{"formula": "ZrSi₂(s) growth from the gas-phase reactants ZrF₄ + 4 SiCl₄ + 8 H₂ with 2 SiF₂ and 16 HCl as gaseous by-products", "xc": "RPBE//rev-vdW-DF2", "remark": "this method missed its lab check, putting depositions too far uphill", "electronic reaction energy [eV]": 13.80, "reaction free energy with each gas at 1 bar (200 °C) [eV]": 9.72, "reaction free energy with each gas at 1 bar (300 °C) [eV]": 8.88, "reaction free energy with each gas at 1 bar (400 °C) [eV]": 8.05}